Calculated properties

BaCa2Mg (space group P4/mmm), (110) surface, 8.3 Å film | PET-OMAD-S (machine-learned potential) | E_surf: 0.37 J/m²
InN (space group F-43m), Au substituting for In, 1 in 27 | HSE03 (remark: doubtful: the moment doesn't fit the electron count, so bands are partly filled on this k-mesh) | calculated largest energy gap near the Fermi level: 0.227 eV | calculated energy gap between occupied and unoccupied states: 0.000 eV | cell spin magnetic moment: 2.25 μ_B | largest atomic spin magnetic moment: 0.514 μ_B; vs experiment: undoped InN (zincblende, F-43m): band gap = 0.61 eV (direct)
MgScSe2 (space group #160) | r²SCAN | a-axis length: 3.777 Å | lattice parameter c: 19.99 Å
Y8As3Te4Se (space group #166), Va_{Te}^{×} center (site 2 of 2), 32-atom supercell, elemental reference states | DFT-LDA (remark: doubtful: it includes the strain energy of another functional's geometry) | ΔE_f: 4.13 eV
TiCo2Se3 (space group P21/m), sheet, 1 layer | rVV10 | cleavage energy E_cl: 0.45 J/m²
In2Ga2Al3N7 (space group Cm) | PET-OMAD-S (machine-learned potential) | enthalpy of formation: -0.78 eV per atom
La2AgCu3Al4 (space group P-4m2) | GGA-PBEsol | electronic density of states near the Fermi level (within about 0.4 eV): 0.658 states/eV per atom
Sr2AsCl(11-20) surface (space group #166), t_film = 6.7 Å | HISS | ionization potential: 3.68 eV